Simulation summary

## near-interface regular oxygen atom, a-HfO$_2$ on a-In$_2$O$_3$, 4.2 Å into the amorphous In2O3 from interface 2, total charge +1, reaction: O-H → H on another O, sought towards the channel's middle
HSE06 + transition-state theory with a kT/h prefactor results
remark: one path at one site in one model; an end point may not be fully relaxed; may include a change elsewhere in the stack; not checked against measurements
log10 of the ZPE-corrected reverse rate constant in s⁻¹ at 125 °C: 8.3
log10 of the ZPE-corrected reverse rate constant in s⁻¹ at 400 °C: 10.4

## defect-free In-O bonding site near the interface of an a-SiO$_2$ film on a-InGaZnO$_4$ (model 2), 0.2 Å into the amorphous SiO2 from interface 2, total charge 0, reaction: In-O + H2O → In-OH + H-O
r2SCAN+rVV10 + transition-state theory with a kT/h prefactor results
remark: one path at one site in one model; the bonds that change differ from those named; not checked against measurements
log10 of the ZPE-corrected reverse rate constant in s⁻¹ at 125 °C: 6.3
log10 of the ZPE-corrected reverse rate constant in s⁻¹ at 400 °C: 9.2

## O-vacancy defect near the interface of an amorphous HfO$_2$ film on amorphous SiO$_2$, 1.5 Å into the amorphous SiO2 from interface 1, total charge 0, reaction: the O vacancy + H2 → 2 H on its cations
r2SCAN+rVV10 + transition-state theory with a kT/h prefactor results
remark: one path at one site in one model; the H2 is bound to the site; not checked against measurements
log10 of the ZPE-corrected reverse rate constant in s⁻¹ at 125 °C: 3.6
log10 of the ZPE-corrected reverse rate constant in s⁻¹ at 400 °C: 7.6

## an O vacancy near the interface of amorphous HfO2 on amorphous InGaZn4O7, 2.7 Å into the amorphous InGaZn4O7 from interface 1, total charge 0, reaction: the O vacancy + H2 → 2 H on its cations
HSE06 + transition-state theory with a kT/h prefactor results
remark: one path at one site in one model; may include a change elsewhere in the stack; not checked against measurements
log10 of the ZPE-corrected reverse rate constant in s⁻¹ at 125 °C: -2.4
log10 of the ZPE-corrected reverse rate constant in s⁻¹ at 400 °C: 4.1

## interfacial O vacancy in the SiO$_2$/Si(001) model 2, 1.4 Å into the amorphous SiO2 from interface 1, total charge 0, reaction: Si-Si + H2O → Si-OH + H-Si
HSE06 + transition-state theory with a kT/h prefactor results
remark: one path at one site in one model; not checked against measurements
log10 of the ZPE-corrected reverse rate constant in s⁻¹ at 125 °C: -15.6
log10 of the ZPE-corrected reverse rate constant in s⁻¹ at 400 °C: -3.7

## a regular Si-O bond near the interface of SiO2 on Si0.75Ge0.25(001) strained to Si, 0.6 Å into the Si0.75Ge0.25 from interface 1, total charge 0, reaction: Si-O + H2 → Si-H + H-O
r2SCAN+rVV10 + transition-state theory with a kT/h prefactor results
remark: one path at one site in one model; not checked against measurements
log10 of the ZPE-corrected reverse rate constant in s⁻¹ at 125 °C: 7.1
log10 of the ZPE-corrected reverse rate constant in s⁻¹ at 400 °C: 9.7

## near-interface regular oxygen atom, a-HfO$_2$ on a-InGaZnO$_4$, 1.4 Å into the amorphous InGaZnO4 from interface 1, total charge +1, reaction: O-H → H on another O, sought towards the channel's middle
r2SCAN + transition-state theory with a kT/h prefactor results
remark: one path at one site in one model; the products have a lower arrangement; not checked against measurements
log10 of the ZPE-corrected reverse rate constant in s⁻¹ at 125 °C: 10.9
log10 of the ZPE-corrected reverse rate constant in s⁻¹ at 400 °C: 12.0

## •N≡Si2Ga center near the Si$_3$N$_4$ interface with polar GaN surfaces, 1.5 Å into the amorphous Si3N4 from interface 1, the Ga face, (0001), of GaN against Si3N4, total charge 0, reaction: N• + H2 → N-H + H
r2SCAN + transition-state theory with a kT/h prefactor results
remark: one path at one site in one model; the released atom ends up bonded, not free; not checked against measurements
log10 of the ZPE-corrected reverse rate constant in s⁻¹ at 125 °C: -7.7
log10 of the ZPE-corrected reverse rate constant in s⁻¹ at 400 °C: 0.9

## trivalent silicon defect bonded to three carbon atoms near the interface of SiO$_2$ on the polar faces of 4H-SiC, 0.8 Å into the 4H-SiC from interface 1, the Si face, (0001), of 4H-SiC against SiO2, total charge 0, reaction: Si• + NH3 → Si-NH2 + H
r2SCAN + transition-state theory with a kT/h prefactor results
remark: one path at one site in one model; an end point may not be fully relaxed; more than one step, with one saddle converged; not checked against measurements
log10 of the ZPE-corrected reverse rate constant in s⁻¹ at 125 °C: 7.7
log10 of the ZPE-corrected reverse rate constant in s⁻¹ at 400 °C: 10.0

## near-interface V_O, a-Al$_2$O$_3$ on bixbyite In$_2$O$_3$(001), 1.1 Å into the amorphous Al2O3 from interface 2, total charge +1, reaction: H in the O vacancy → the vacancy + H on a nearby anion
HISS + transition-state theory with a kT/h prefactor results
remark: one path at one site in one model; an end point may not be fully relaxed; more than one step, with one saddle converged; the products have a lower arrangement; not checked against measurements
log10 of the ZPE-corrected reverse rate constant in s⁻¹ at 125 °C: 1.1
log10 of the ZPE-corrected reverse rate constant in s⁻¹ at 400 °C: 6.1

## a Si dangling bond (backed by two Ge and one Si) near the interface of HfO2/SiO2 on Si0.75Ge0.25(001) strained to Si, 0.6 Å into the Si0.75Ge0.25 from interface 4, the lower (001) face of Si0.75Ge0.25 against SiO2, total charge 0, reaction: Si-H → bare Si + H on a nearby anion
r2SCAN + transition-state theory with a kT/h prefactor results
remark: one path at one site in one model; the products have a lower arrangement; the same calculation in HSE06 missed its lab check
log10 of the ZPE-corrected reverse rate constant in s⁻¹ at 125 °C: 8.5
log10 of the ZPE-corrected reverse rate constant in s⁻¹ at 400 °C: 10.5

## O-vacancy defect near the interface of an amorphous Al$_2$O$_3$ film on amorphous InGaZn$_4$O$_7$, 2.6 Å into the amorphous InGaZn4O7 from interface 2, total charge +1, reaction: H in the O vacancy → the vacancy + H on a nearby anion
r2SCAN + transition-state theory with a kT/h prefactor results
remark: one path at one site in one model; the products have a lower arrangement; not checked against measurements
log10 of the ZPE-corrected reverse rate constant in s⁻¹ at 125 °C: 9.4
log10 of the ZPE-corrected reverse rate constant in s⁻¹ at 400 °C: 11.1

## dangling bond on a silicon atom with two Si and one O nearest neighbors, in the vicinity of the interface of the Si(001)/SiO$_2$/HfO$_2$ stack, 0.6 Å into the Si from interface 1, the upper (001) face of Si against SiO2, total charge 0, reaction: Si-H + HCl → Si-Cl + H2
RPBE + transition-state theory with a kT/h prefactor results
remark: one path at one site in one model; the products have a lower arrangement; not checked against measurements
log10 of the ZPE-corrected reverse rate constant in s⁻¹ at 125 °C: -10.4
log10 of the ZPE-corrected reverse rate constant in s⁻¹ at 400 °C: -0.6

## a regular O atom near the interface of amorphous HfO2 on amorphous InGa3Zn2O8, 1.0 Å into the amorphous HfO2 from interface 1, total charge +1, reaction: O-H → H on another O, sought towards the channel's middle
HSE06 + transition-state theory with a kT/h prefactor results
remark: one path at one site in one model; not checked against measurements
log10 of the ZPE-corrected reverse rate constant in s⁻¹ at 125 °C: 10.3
log10 of the ZPE-corrected reverse rate constant in s⁻¹ at 400 °C: 11.6

## regular Zn-O bond near the a-Al$_2$O$_3$/a-In$_3$GaZn$_2$O$_8$ interface, 0.6 Å into the amorphous In3GaZn2O8 from interface 2, total charge 0, reaction: Zn-O + H2 → Zn-H + H-O
RPBE + transition-state theory with a kT/h prefactor results
remark: one path at one site in one model; may include a change elsewhere in the stack; not checked against measurements
log10 of the ZPE-corrected reverse rate constant in s⁻¹ at 125 °C: 1.2
log10 of the ZPE-corrected reverse rate constant in s⁻¹ at 400 °C: 6.2

## near-interface N dangling bond back-bonded to three Ga atoms in Al$_2$O$_3$/GaN(0001), 1.0 Å into the GaN from interface 2, the N face, (000-1), of GaN against Al2O3, total charge 0, reaction: N• + H2 → N-H + H
RPBE + transition-state theory with a kT/h prefactor results
remark: one path at one site in one model; no saddle lies above both ends; not checked against measurements
log10 of the ZPE-corrected reverse rate constant in s⁻¹ at 125 °C: 7.0
log10 of the ZPE-corrected reverse rate constant in s⁻¹ at 400 °C: 9.6